1. HfTa2C3(001) [I4/mmm], 20.2 Å thick film: rev-vdW-DF2 (remark: doubtful: it includes the strain energy of another functional's geometry) surface energy 2.0 J/m²